(110) rock-salt bismuth monoselenide surface / r2SCAN / surface energy per unit area: 0.2 J/m²